bare Ir(111) surface, O atom (bonded to 3 Ir of the surface) of the adsorbed product of the step MoO2Cl2 → MoOCl2* + O*, coverage 0.98 × 10¹⁴ cm⁻² | PBEsol ΔSCF on r²SCAN+rVV10 geometries (remark: its lab check passed, but had no case like this; the product may have lower forms) | O 1s binding energy (referenced to the Fermi level, calibrated to one measured line): 530.47 eV
hydroxylated α-Al2O3(0001) (15.3 bridging OH/nm²), O atom (in C4H10AlO3; bonded to H, O and Al; donating an H bond to O) of the adsorbed product of the step O-AlEt2* + O3 → O-AlEt(CH2CH2-OOOH)* (earlier: AlEt3 monomer binds at O-H and loses Et as C2H6), coverage 0.73 × 10¹⁴ cm⁻² | HSE06 ΔSCF on r²SCAN+rVV10 geometries (remark: its lab check passed, but had no case like this; the product may have lower forms; less sure, as electrons probably drifted into a level that the hole pulls down) | O 1s binding energy (referenced to the vacuum level of the adsorbate-free surface, calibrated to one measured line): 537.88 eV | O 1s chemical shift referenced to the substrate's own O 1s line: 3.72 eV
a-InGaZnO4 functionalized with OH at 6.9 groups/nm², O atom (in F4HMoO; bonded to H and Mo, and to Ga of the surface) of the adsorbed product of the step O-MoF5* + H2O → O-MoF4(OH)* + HF (earlier: MoF6 binds at O-H and loses F as HF), coverage 0.86 × 10¹⁴ cm⁻² | HSE06 ΔSCF on r²SCAN+rVV10 geometries (remark: its lab check passed, but had no case like this; one small patch, and a learned potential made the glass; the surface is metastable, as it has a lower form; the product may have lower forms) | O 1s binding energy (referenced to the vacuum level of the adsorbate-free surface, calibrated to one measured line): 537.52 eV | O 1s chemical shift referenced to the substrate's own O 1s line: 2.99 eV
bare Ti(0001) surface, O atom (in O2Ru; bonded to Ru, and to 3 Ti of the surface; one of 2 alike) of reacted RuO4 (split into ORu (on Ti) and 3 × O (on Ti)), coverage 0.84 × 10¹⁴ cm⁻² | PBEsol ΔSCF on r²SCAN+rVV10 geometries (remark: its lab check passed, but had no case like this; other products may be lower) | O 1s binding energy (referenced to the Fermi level, calibrated to one measured line): 531.00 eV
a-Ta2O5 functionalized with OH at 4.7 groups/nm², surface O atom (bonded to 2 Ta, and to Al of the adsorbate; 2.5 Å below the adsorbate-free surface's top heavy atom) beside the adsorbed product of the step O-H* + O-AlEt2* → (O)2AlEt* + C2H6 (earlier: AlEt3 monomer binds at O-H and loses Et as C2H6), coverage 0.79 × 10¹⁴ cm⁻² | PBEsol ΔSCF on r²SCAN+rVV10 geometries (remark: its lab check passed, but had no case like this; one small patch, and a learned potential made the glass; the surface is metastable, as it has a lower form; the product may have lower forms) | O 1s binding energy (referenced to the vacuum level of the adsorbate-free surface, calibrated to one measured line): 536.04 eV | O 1s chemical shift referenced to the substrate's own O 1s line: 0.70 eV
hydroxylated monoclinic ZrO2(-111), with 4.5 bridging OH per nm², surface O atom (bonded to 3 Zr, and to Si of the adsorbate; 0.6 Å below the adsorbate-free surface's top heavy atom) beside intact adsorbed Si(nPr)Cl3, coverage 0.75 per nm² | PBEsol ΔSCF on r²SCAN+rVV10 geometries (remark: its lab check passed, but had no case like this; partly dissociated, with a bond stretched by over 18%; at best metastable, as a reacted form is lower; a bond of the surface opens) | O 1s binding energy (referenced to the vacuum level of the adsorbate-free surface, calibrated to one measured line): 535.56 eV | O 1s chemical shift referenced to the substrate's own O 1s line: 0.73 eV
W(110), with half a layer of O in threefold hollows (2×1), O atom (bonded to 3 W of the surface) of reacted HCOOH (split into CH2O (on W) and O (on W)), coverage 0.88 per nm² | r²SCAN ΔSCF on r²SCAN+rVV10 geometries (remark: its lab check passed, but had no case like this; other products may be lower) | O 1s binding energy (referenced to the Fermi level, calibrated to one measured line): 530.31 eV
clean (-111)-oriented monoclinic HfO2 surface, surface O atom (bonded to 2 Hf, and to C of the adsorbate; 0.1 Å above the adsorbate-free surface's top heavy atom) beside intact adsorbed hexafluorobutadiene, coverage 0.76 × 10¹⁴ cm⁻² | HSE06 ΔSCF on r²SCAN+rVV10 geometries (remark: its lab check passed, but had no case like this; at best metastable, as a reacted form is lower) | O 1s binding energy (referenced to the vacuum level of the adsorbate-free surface, calibrated to one measured line): 537.58 eV | O 1s chemical shift referenced to the substrate's own O 1s line: 2.10 eV
SiO2(101) (α-cristobalite, single SiOH: 4.9 nm⁻²), surface O atom (bonded to Si, and to Zn of the adsorbate; 0.3 Å below the adsorbate-free surface's top heavy atom) beside the adsorbed product of the step O-ZnMe* + H → O-Zn(CH2)* + H2 (earlier: ZnMe2 binds at O-H and loses Me as CH4), coverage 0.61 × 10¹⁴ cm⁻² | PBEsol ΔSCF on r²SCAN+rVV10 geometries (remark: its lab check passed, but had no case like this; the product may have lower forms) | O 1s binding energy (referenced to the vacuum level of the adsorbate-free surface, calibrated to one measured line): 536.84 eV | O 1s chemical shift referenced to the substrate's own O 1s line: -1.11 eV
bare Cu(100), O atom (in CO; bonded to C) of reacted Mo(CO)6 (split into C5MoO5 (on Cu) and CO (on Cu)), coverage 0.99 per nm² | PBEsol ΔSCF on r²SCAN+rVV10 geometries (remark: its lab check passed, but had no case like this; other products may be lower) | O 1s binding energy (referenced to the Fermi level, calibrated to one measured line): 530.87 eV
hydroxylated bixbyite In2O3(111) surface with 3.4 bridging OH groups per nm², O atom (in HO2; bonded to O, and to 2 In of the surface) of the adsorbed product of the step OH* + H2O2 → OOH* + H2O, coverage 0.56 × 10¹⁴ cm⁻² | PBEsol ΔSCF on r²SCAN+rVV10 geometries (remark: the product may have lower forms; less sure, as electrons probably drifted into a level that the hole pulls down) | O 1s binding energy (referenced to the vacuum level of the adsorbate-free surface, calibrated to one measured line): 536.34 eV | O 1s chemical shift referenced to the substrate's own O 1s line: 2.29 eV
hydroxylated (001) surface of anatase TiO2 with 4.7 terminal OH groups per nm², surface O atom (bonded to Ti, and to Ti of the adsorbate; 0.4 Å above the adsorbate-free surface's top heavy atom) beside the adsorbed product of the step O-TiCl3* + H2O → O-TiCl2(OH)* + HCl (earlier: TiCl4 binds at O-H and loses Cl as HCl), coverage 0.78 × 10¹⁴ cm⁻² | r²SCAN ΔSCF on r²SCAN+rVV10 geometries (remark: its lab check passed, but had no case like this; the real surface's full reconstruction is left out; the product may have lower forms) | O 1s binding energy (referenced to the vacuum level of the adsorbate-free surface, calibrated to one measured line): 535.75 eV | O 1s chemical shift referenced to the substrate's own O 1s line: 0.10 eV | O 1s initial-state shift vs. the substrate line: -0.12 eV | final-state (screening) contribution to the O 1s binding energy shift from the substrate line: 0.22 eV